Crystal  Functional  Remark  Thermochemical threshold E$_{th}$(0 K) [eV]
gas-phase ion-pair formation e⁻ + ZnMe(SiH3) → ZnMe⁺ + SiH3⁻ + e⁻  CCSD(T)//ωB97X-D3(BJ)  not checked against measurements  8.88
electron-induced dipolar dissociation of gaseous Nb(OH)3 into Nb(OH)2⁺ and OH⁻  r2SCAN-D4//ωB97X-D3(BJ)  not checked against measurements; a ground state's spin is unsure  9.95
gas-phase dissociative ionization e⁻ + SiCl2(NMe3) → SiCl(NMe3)⁺ + Cl + 2 e⁻  CCSD(T)//ωB97X-D3(BJ)  not checked against measurements  10.23
e + Ir(NH$_{2}$)$_{3}$ → NH$_{2}$ + Ir(NH$_{2}$)$_{2}$+ + 2e (dissociative ionization, gas phase)  PBE0-D3(BJ)//ωB97X-D3(BJ)  not checked against measurements; a ground state's spin is unsure  11.33
gas-phase ion-pair formation e⁻ + AsMe2 → AsMe⁺ + CH3⁻ + e⁻  r2SCAN-D4//ωB97X-D3(BJ)  not checked against measurements  11.23
gas-phase dissociative electron attachment e⁻ + AsH(NHMe)2 → AsH(NHMe)⁻ + NHMe  CCSD(T)//ωB97X-D3(BJ)  not checked against measurements  1.74
gas-phase ion-pair dissociation e⁻ + PF$_{4}$ → PF$_{3}$⁺ + F⁻ + e⁻  CCSD(T)//ωB97X-D3(BJ)  not checked against measurements  10.32
gas-phase dissociative electron attachment e⁻ + Si(OMe)3(OtBu) → Si(OMe)2(OtBu) + OCH3⁻  ωB97M-V//ωB97X-D3(BJ)  not checked against measurements  3.92
dissociation of an isolated AsFCl$_{2}$ molecule into AsFCl and Cl⁻ upon capture of a free electron  CCSD(T)//ωB97X-D3(BJ)  not checked against measurements  -0.23
dissociation of an isolated TiCl$_{2}$I molecule into TiCl$_{2}$ and I⁻ upon capture of a free electron  ωB97M-V//ωB97X-D3(BJ)  not checked against measurements  -0.12
gas-phase ion-pair formation e⁻ + GaCpCl2 → GaCpCl⁺ + Cl⁻ + e⁻  B2GP-PLYP-D3(BJ)//ωB97X-D3(BJ)  not checked against measurements  7.13
gas-phase dissociative electron attachment e⁻ + Zr(OEt)3 → Zr(OEt)2⁻ + OEt  r2SCAN-D4//ωB97X-D3(BJ)  not checked against measurements; a structure keeps a stray imaginary mode  4.49